ZrSnHf4O12 in I222 by PBE (remark: doubtful: it includes the strain energy of another functional's geometry) -> energy of mixing from ZrHf2O6 and SnHf2O6 in the C222 structure -0.096 meV/atom